Simulation summary

H atom loss from gaseous PH2(NH2) to form PH(NH2) / PBE0-D3(BJ)//ωB97X-D3(BJ) (remark: not checked against measurements; a structure keeps a stray imaginary mode) / energy required to break the bond at T = 0 K: 3.04 eV
the gas-phase dissociation NbOF3 → NbF3 + O / ωB97M-V//ωB97X-D3(BJ) (remark: not checked against measurements; a ground state's spin is unsure) / energy required to break the bond at T = 0 K: 7.59 eV
gas-phase dissociation Ta(O)Me3 → TaMe3 + O / CCSD(T)//ωB97X-D3(BJ) (remark: not checked against measurements; a ground state's spin is unsure) / energy required to break the bond at T = 0 K: 8.72 eV
Cl atom loss from gaseous TiF2Cl2 to form TiF2Cl / r2SCAN-D4//ωB97X-D3(BJ) (remark: not checked against measurements) / energy required to break the bond at T = 0 K: 4.28 eV
the gas-phase dissociation ZrCp2Cl2 → ZrCp2Cl + Cl / r2SCAN-D4//ωB97X-D3(BJ) (remark: not checked against measurements) / energy required to break the bond at T = 0 K: 4.37 eV
Br atom loss from gaseous B2Br4 to form BBr2BBr, parent molecule: diboron tetrabromide / ωB97M-V//ωB97X-D3(BJ) (remark: not checked against measurements) / energy required to break the bond at T = 0 K: 3.82 eV
gas-phase dissociation InMe(OMe) → InMe + OCH3 / r2SCAN-D4//ωB97X-D3(BJ) (remark: not checked against measurements) / energy required to break the bond at T = 0 K: 1.89 eV
the gas-phase dissociation AsOBr3 → AsBr3 + O / B2GP-PLYP-D3(BJ)//ωB97X-D3(BJ) (remark: not checked against measurements) / energy required to break the bond at T = 0 K: 3.02 eV
O atom loss from gaseous IrOCl4 to form IrCl4 / r2SCAN-D4//ωB97X-D3(BJ) (remark: not checked against measurements) / energy required to break the bond at T = 0 K: 3.31 eV
W–PH3 bond cleavage in gas-phase W(PH3) / PBE0-D3(BJ)//ωB97X-D3(BJ) (remark: not checked against measurements; includes a large, rough spin-orbit shift; a ground state's spin is unsure; the neutral has a lower form) / energy required to break the bond at T = 0 K: 0.68 eV
gas-phase dissociation ReO3Me → ReO3 + CH3 / ωB97M-V//ωB97X-D3(BJ) (remark: not checked against measurements) / energy required to break the bond at T = 0 K: 3.45 eV
gas-phase dissociation nOctSH → CH2CH2CH2CH2CH2CH2SH + C2H5, parent molecule: 1-octanethiol / B2GP-PLYP-D3(BJ)//ωB97X-D3(BJ) (remark: not checked against measurements) / energy required to break the bond at T = 0 K: 3.64 eV
gas-phase dissociation BMe2(SMe) → BMe(SMe) + CH3 / r2SCAN-D4//ωB97X-D3(BJ) (remark: not checked against measurements) / energy required to break the bond at T = 0 K: 3.96 eV
the gas-phase dissociation GeCl2(OiPr) → GeCl2 + OiPr / B2GP-PLYP-D3(BJ)//ωB97X-D3(BJ) (remark: not checked against measurements) / energy required to break the bond at T = 0 K: 1.88 eV
gas-phase dissociation SnMe3(OSiMe3) → SnMe3 + OSiMe3 / PBE0-D3(BJ)//ωB97X-D3(BJ) (remark: not checked against measurements) / energy required to break the bond at T = 0 K: 4.17 eV
gas-phase dissociation Ga(allyl)Me → GaMe + allyl / r2SCAN-D4//ωB97X-D3(BJ) (remark: not checked against measurements) / energy required to break the bond at T = 0 K: 0.80 eV
the gas-phase dissociation SiMeCl3 → SiMeCl2 + Cl / PBE0-D3(BJ)//ωB97X-D3(BJ) (remark: not checked against measurements) / energy required to break the bond at T = 0 K: 4.69 eV
the gas-phase dissociation BMe2(NHMe) → BMe(NHMe) + CH3 / r2SCAN-D4//ωB97X-D3(BJ) (remark: not checked against measurements) / energy required to break the bond at T = 0 K: 4.02 eV
Cl atom loss from gaseous AuCl(CO) to form Au(CO) / CCSD(T)//ωB97X-D3(BJ) (remark: not checked against measurements) / energy required to break the bond at T = 0 K: 4.60 eV
gas-phase dissociation AsH2(iPr) → AsH2 + iPr / PBE0-D3(BJ)//ωB97X-D3(BJ) (remark: not checked against measurements) / energy required to break the bond at T = 0 K: 2.36 eV
gas-phase dissociation RuCpCl → RuCl + Cp / r2SCAN-D4//ωB97X-D3(BJ) (remark: not checked against measurements) / energy required to break the bond at T = 0 K: 4.44 eV
gas-phase dissociation MoCl5(NMe3) → MoCl5 + NMe3 / B2GP-PLYP-D3(BJ)//ωB97X-D3(BJ) (remark: not checked against measurements) / energy required to break the bond at T = 0 K: 1.02 eV
gas-phase dissociation TaCl3(OMe) → TaCl3 + OCH3 / ωB97M-V//ωB97X-D3(BJ) (remark: not checked against measurements; a ground state's spin is unsure; spin-contaminated) / energy required to break the bond at T = 0 K: 4.39 eV
O atom loss from gaseous OsO4 to form OsO3 / PBE0-D3(BJ)//ωB97X-D3(BJ) (remark: not checked against measurements) / energy required to break the bond at T = 0 K: 4.48 eV